Computed values

Compound & Symmetry & System & Functional & Remark & Result \\
\hline
short-circuited TiN(111)/Hf₀.₅Zr₀.₅O₂(001)/TiN(111) capacitor with a polar Pca2_1 film and N-terminated electrodes & - & 8 cation planes thick, ordered alloy, rock-salt TiN strained to fit the film, abrupt single-domain model, polarization counted from cubic fluorite, with 1 O added for each outermost cation at its top interface, polarized away from the top interface & r2SCAN+rVV10 & not checked against measurements; an electrode reconstructed & out-of-plane zero-field polarization of the structure at the film center, relative to cubic fluorite 59.3 μC cm⁻²; out-of-plane strain at the film centre with respect to bulk constrained to the same in-plane lattice -0.4 % \\
CoSi & P213 & S trapped at a vacancy of Co, S next to 3 Co and 5 Si & r²SCAN & - & shortest S-Co interatomic distance 2.15 angstrom; shortest S-Si interatomic distance 2.23 angstrom; S offset from the closest perfect-lattice Co position (a vacancy) 0.69 angstrom \\
I atom transfer from adsorbed AlI₃ to the Al-terminated NiAl(100) surface, leaving AlI₂* & - & - & RPBE//rev-vdW-DF2 & it probably has a faster way to split; the top lies below the separated reactants or products & Ea from the adsorbed reactant -0.11 eV; apparent activation barrier, referenced to the gas-phase reactant -1.93 eV \\
MgO & Fm-3m & B on Mg's site next to Ti on Mg's site, charge +1, spin 1, about C1 symmetry, nucleus: Mg with 5 O at 2.01 to 2.10 Å, 3.05 Å from the atom with the most spin & r2SCAN on HSE06 geometries & - & magnesium-25 quadrupole coupling constant eQV_zz/h 7.61 MHz; Voronoi spin population of the atom 0.028 electrons \\
amorphous oxide with a metal composition of In:Ga:Zn = 1:4:1 & - & H atom (neighbours Ga at 1.54 Å (which has 3 O); nearest O at 2.31 and 2.63 Å) at an O vacancy with one H 2.0 Å away (charge -1; as H on metal; the missing O was bonded to 1 In and 2 Ga; the metals nearest to the vacant site are Ga at 1.5 Å, In at 1.6 Å, Ga at 2.3 Å, Ga at 3.3 Å and Zn at 3.6 Å) & r²SCAN & such values missed their lab check, which had only other elements; a learned potential made the glass; metals trap two of the electrons, and in HSE06 such forms are almost never as stable as charge +1 & C_Q(²H) 0.079 MHz; η (EFG) 0.09 \\
gas-phase ion-pair formation e⁻ + GaMe2(iPr-amd) → GaMe2⁺ + iPr-amd⁻ + e⁻ & - & iPr-amd: N,N'-diisopropylacetamidinato & ωB97M-V//ωB97X-D3(BJ) & not checked against measurements & 0 K thermochemical limit for the reaction 8.27 eV \\
Mo(211) surface carrying 4.1 adsorbed bromine atoms per nm², with no termination before adsorption & - & reaction 1/2 Br2(g) → Br(surface), surface unit cell of 0.97 nm² & RPBE//r2SCAN+rVV10 & r2SCAN+rVV10 missed its lab check; r2SCAN+rVV10's magnetism here may be an artefact & average reaction energy from zero to this coverage -2.69 eV; average reaction energy from 2.1 per nm² to this coverage -2.68 eV \\
quartz (SiO₂) & P3₂21, trigonal & C_{O}–Naᵢ center, most stable geometry for each charge state & HSE06 & not checked against measurements & ΔE_form at ε_vol = -1.5% (hydrostatic), q = -1, EF at VBM 76 meV; ΔE_form at ε_vol = +1.5% (hydrostatic), q = -1, EF at VBM -69 meV; strain-induced shift in formation energy under -2% in-plane biaxial strain on (001), q = -1, EF = E_VBM 191 meV; E_form(ε = -1%) − E_form(ε = 0), uniaxial σ ∥ [100], q = -1, EF = EV, lowest-energy orientation 26 meV; E_form(ε = +1%) − E_form(ε = 0), uniaxial σ ∥ [100], q = -1, EF = EV, lowest-energy orientation -62 meV \\
theta-Al₂O₃ & - & Ga_{Al}–Mg_{Al} center, charge 0, spin 1/2, on the Al site with 4 O at a mean 1.77 Å and the Al site with 6 O at a mean 1.93 Å, about C1 symmetry, nucleus: Al with 4 O at 1.73 to 1.82 Å, 1.82 Å from the atom with the most spin & PBEsol on HSE06 geometries & HSE06, which gave the structure, may spread the hole too far; the isotropic part lacks core polarization & isotropic component of the aluminum-27 hyperfine interaction -13.9 MHz; b(²⁷Al) = (A∥ − A_iso)/2 0.58 MHz \\
bare AlN(10-10) surface & - & C atom (bonded to 2 H, C and Ga, and to Al of the surface) of intact adsorbed GaEt3, adsorbed at an areal density of 1.08/nm² & r2SCAN on r2SCAN+rVV10 geometries & at best metastable, as a reacted form is lower & Q_Bader of C (ground state) -0.71 e; Bader charge on core-ionised C, counting the hole's positive charge -1.34 e; extra electrons in the adsorbate's Bader volumes with the core hole relative to the ground state (overestimate of charge transfer) 0.20 \\
argutite (GeO₂) & - & Al_{Ge}–Ga_{Ge} center, charge -1, spin 1/2, about Cs symmetry, nucleus: O with 2 Ge at 1.86 to 1.87 Å and 1 Al at 1.88 Å, 2.67 Å from the atom with the most spin, mean of 2 alike & DD-PBE0 on HSE06 geometries & - & ¹⁷O isotropic hyperfine coupling constant -2.93 MHz; A_dip(¹⁷O) (A∥ = A_iso + 2A_dip) -4.18 MHz; ¹⁷O quadrupole coupling constant 6.35 MHz; Voronoi spin population of the atom 0.021 electrons \\
single gas-phase pair of neutral Re and Tl atoms & - & lowest-energy state found, zero impact parameter, as a function of c.m. collision energy & scalar-relativistic LDA & not checked against measurements; lacks spin-orbit coupling, which matters here & r_min(E = 1 eV) 2.098 angstrom; r_min(E = 3 eV) 1.989 angstrom; r_min(E = 10 eV) 1.792 angstrom; r_min(E = 30 eV) 1.563 angstrom; r_min(E = 100 eV) 1.278 angstrom \\
otherwise unpassivated GaN(10-10) surface & - & reaction CH3* + H* → CH4(g) (recombinative desorption) at two bonded surface atoms (B-CH3 and N-H), surface cell area 1.32 nm² & r2SCAN+rVV10 & - & qB(reacting B, TS) 2.20 e; qB(reacting N, TS) -1.83 e; qB(reacting H, TS) 0.32 e; qB(reacting C, TS) -0.49 e \\
monoclinic HfO₂ & - & Ca_{Hf}–N_{O} center, charge +1, spin 1, on the O site with 3 Hf at a mean 2.08 Å, about C1 symmetry, nucleus: O with 3 Hf at 2.07 to 2.12 Å, 2.55 Å from the atom with the most spin & r2SCAN on HSE06 geometries & - & ¹⁷O quadrupole coupling constant -0.89 MHz; Voronoi spin population of the atom 0.068 electrons \\
bare Ir(111) & - & ordered monolayer of the thiol C12H10S (R-SH → RS* + ½ H2, R = biphenyl-4-yl) & optB88-vdW on rev-vdW-DF2 geometries & this kind of calculation missed its lab check & optimal packing density among 3.93, 4.49 and 5.24 (lowest energy per molecule) 3.93 molecules/nm² \\
reaction Rh(acac)(cod)* → Rh(acac)* + cod* on Rh(211) precovered with 7.9 O per nm² & - & 1.78 nm² cell, acac: acetylacetonate, cod: 1,5-cyclooctadiene & rev-vdW-DF2 & this method missed its lab check on clean surfaces' barriers; the surface itself rearranges; DFT didn't follow the whole path & Ea from the adsorbed reactant 1.37 eV \\
Ta(CH₃O)₂(NH₂)(ads) → Ta(CH₃O)₂(ads) + NH₂(ads) on ε-TaN(10-11) (N termination) & - & - & harmonic transition-state theory on optB88-vdW//rev-vdW-DF2 & the same calculation in rev-vdW-DF2 missed its lab check on barriers & log10 of the rate constant of the forward reaction in s⁻¹ at 200 °C 8.1; log10 of the rate constant of the forward reaction in s⁻¹ at 300 °C 9.2; log10 of the rate constant of the forward reaction in s⁻¹ at 400 °C 9.9; common logarithm of the rate constant of the back reaction in s⁻¹ per site, at 300 °C and unit coverages 4.3 \\
β-Si₃N₄(0001) surface terminated with 6.0 OH and 6.0 NH per nm² & - & band of the bend of OH bonded to Si (2 modes per cell) at the reacting site before the step O-H* + SiMe3(NMe2) → O-SiMe3* + HNMe2, 1.5 nm² supercell & rev-vdW-DF2 & not checked against measurements & surface-normal component of the infrared intensity per cell 51 km/mol \\
orthorhombic AlCu₃ & Pmmn, orthorhombic & unsupported Ø 0.94 nm nanowire with [100] axial orientation, made, 24 atoms per axial period (Al₆Cu₁₈), setting with b longer than a & r²SCAN & this method missed its lab check on elements' work functions & workfunction ϕ 4.46 eV \\
rhombohedral AlLaO₃ & - & V_{Al}, M_tot = 0 μ_B at q = -1, M_tot = 1 μ_B at q = -2 & HISS & one charge is never the lowest (negative U); one vibration describes it poorly; such barriers missed their lab check, and real ones can be far lower & classical barrier to hole trapping by the defect in charge state -2, from configuration-coordinate curves 0.75 eV \\
A-type La₂O₃ & - & F_{O}, on O bonded to 6 La at 2.73 Å on average, magnetization 1 μB per cell at charge 0 and 0 μB per cell at charge -1, not the lowest-energy form at charge -1 & HISS & such values missed their lab check & vertical optical ionization energy, electron to the conduction band, initial charge state -1 0.93 eV \\
reaction Ru(Me-amd)2(CO)2* → Ru(Me-amd)(CO)2* + Me-amd* on Ru(10-15) precovered with 5.9 O per nm² & - & 1.69 nm² cell, Me-amd: N,N'-dimethylacetamidinate & harmonic transition-state theory on r2SCAN+rVV10//rev-vdW-DF2 & the same calculation in rev-vdW-DF2 missed its lab check on clean surfaces' barriers; the layer rearranges into a higher form than its reference, and a lower one may exist; the search may have missed a lower arrangement of the layer; may be too fast, as any rise to the separated fragments isn't counted & log10 of the rate constant of the forward reaction in s⁻¹ at 200 °C 12.3; log10 of the rate constant of the forward reaction in s⁻¹ at 300 °C 12.3; log10 of the rate constant of the forward reaction in s⁻¹ at 400 °C 12.4; decadic logarithm of the reactive sticking coefficient at 300 °C in the absence of blocking by the layer 0.0 \\
4H-SiC & P63mc & Al on Si's site next to Be on Si's site, 4H polytype, charge -1, spin 1, on the hexagonal site of Si and the hexagonal site of Si, about C1 symmetry, nucleus: Si with 4 C at 1.84 to 1.90 Å, 1.87 Å from the atom with the most spin & r2SCAN on HSE06 geometries & the ground state is unsure; the isotropic part lacks core polarization & ²⁹Si Fermi contact term 12.3 MHz; axial spin-dipolar term b of the ²⁹Si A-tensor (A∥ = a_iso + 2b) -0.45 MHz \\
tetragonal TaTiN₂ & I4₁/amd, tetragonal & Ge_{Ti}, alloy with ordered site occupancies & RPBE on r2SCAN geometries & not checked against measurements & heat of solution of germanium (references: bulk Ge and bulk Ti) 5.19 eV \\